First-principles data

crystal	space group	system	method	remark	highest phonon wavenumber at q = 0 (without LO–TO splitting) [cm^-1]	experiment
BeO (beryllia)	P4_2/mnm	uniaxial strain ε = -2% along [110]	DFT-PBEsol	without LO-TO splitting	972	unstrained BeO (bromellite, P63mc): highest zone-centre phonon = 1097 cm⁻¹ (Raman)
La6Al2O	Fm-3m	-0.75% uniaxial strain along [110]	MACE-MPA-0 (machine-learned potential)	without LO-TO splitting	242	-
ZrS3 (zirconium trisulfide)	P2_1/m	-	r²SCAN+D3(BJ)	without LO-TO splitting	540	highest zone-centre phonon = 529 cm⁻¹ (298 K, Ag mode, Raman)
Zn2SiSeS3	P1	-	DFT (r2SCAN)	without LO-TO splitting	513	-
InCs4F5	I4	-	DFT-PBEsol	without LO-TO splitting	306	-
GaNi2Co	P4/mmm	-3% [001] uniaxial strain, lateral dimensions fixed	hybrid DFT (HSE06)	doubtful; without LO-TO splitting	303	-
Ge5SSe2Te2	R3m	-	DFT (r2SCAN)	without LO-TO splitting	243	-
Ti2N (dititanium nitride)	R-3m	-	SOGGA	without LO-TO splitting	644	-